{"formula": "rocksalt titanium carbide", "xc": "GGA-PBEsol", "D(E) averaged from about 0.4 eV below to about 0.4 eV above E_F [states/eV per atom]": 0.160, "modulus of rigidity (Hill average) [GPa]": 187.6, "polycrystalline Young's modulus (Hill) [GPa]": 456.4, "elastic stiffness constant C11 [GPa]": 553.2, "elastic stiffness constant C12 [GPa]": 126.3, "elastic stiffness constant C44 [GPa]": 172.0, "experiment": "shear modulus 186 GPa (single crystal, 298 K, carbon-deficient, C/Ti 0.91), Young's modulus 451 GPa (NaCl type, 298 K), C11 500 GPa (cubic, single crystal, 298 K), C12 113 GPa (cubic, single crystal, 298 K), C44 180.9 GPa (single crystal, 298 K)"}
{"formula": "rhombohedral sodium indate", "sg": "R-3m", "case": "ε_[0001] = +0.5%, uniaxial", "xc": "GGA-PBEsol", "CBM effective mass [m₀]": 0.27}